Calculated properties

TiRh2Ni in P4/mmm, No. 123 by BEEF-vdW -> density of electronic states g(E) within roughly 0.4 eV on either side of the Fermi level 0.979 states/eV per atom
Ba2YCu4O8 (Y-124) in Cmmm, No. 65, Li_Cu center (site 1 of 2), 25% Li doping by MS1 -> density of electronic states g(E) within roughly 0.4 eV on either side of the Fermi level 0.429 states/eV per atom